Simulation summary

At the PET-MAD-S 1.6 (machine-learned potential) level, Hf2TiCN2 (space group Pm) shows an arithmetic mean of the Voigt and Reuss shear moduli of 161.4 GPa, an E<sub>Hill</sub> of 392.6 GPa, a Poisson's ratio (Hill) of 0.216, an isotropic aggregate V<sub>P</sub> of 6.383 km/s, a polycrystalline transverse sound velocity of 3.841 km/s and a Debye temperature Θ<sub>D</sub> from the average sound velocity of 564.4 K.
According to PET-OMat-S (machine-learned potential), La<sub>2</sub>O<sub>7</sub>TaY (space group Cmmm) (under an applied pressure of 2.5 GPa) has a cell volume per atom of 14.7 Å3/atom.